Simulation summary

- L12 Cu3Pd in Pm-3m: r2SCAN total magnetic moment per atom 0.00 Bohr magnetons per atom
- Bi2Pb2Te5 in P-3m1: r2SCAN+rVV10 total magnetic moment per atom 0.00 Bohr magnetons per atom
- ZnLa4Sb2 in I-42d: r2SCAN+rVV10 total magnetic moment per atom 0.00 Bohr magnetons per atom
- BeZnF4 in P3121: r2SCAN total magnetic moment per atom 0.00 Bohr magnetons per atom
- HfScLi2N3 in P21/c: r2SCAN total magnetic moment per atom 0.00 Bohr magnetons per atom
- Sb7P in R3m: r2SCAN+D4 total magnetic moment per atom 0.00 Bohr magnetons per atom
- Zn5RuNi14N4 in P4/m: r2SCAN total magnetic moment per atom 0.00 Bohr magnetons per atom
- Er3Ru2Ge3 in Cmcm: r2SCAN (remark: 4f moments left out) total magnetic moment per atom 0.00 Bohr magnetons per atom